Computed values

PET-OMAD-S (machine-learned potential) gives HfTaNbIr [F-43m] (remark: without LO-TO splitting) a highest Γ-point phonon frequency of 211 cm⁻¹.

r2SCAN gives BaIn2Te3Se [C2] a ΔHf of -1.03 eV atom⁻¹.